Simulation summary

1. TaVN2 in P-6m2, at 12 GPa: SCAN volume 9.4 Å³ per atom